Calculated properties

According to r2SCAN shifted to the HSE06 gap, LiPr2(CN2)2F3 (C2/c) has a n_∞ of 1.92, an ε_inf of 3.67, a refractive index at 589 nm of 1.95, a static electronic birefringence of 0.463, a Δn(589 nm) of 0.506 and an Abbe no. of 34. At the DFT-r2SCAN level, CuCaSrBa2 (P4/mmm) shows a ΔE_f of 0.0 eV per atom.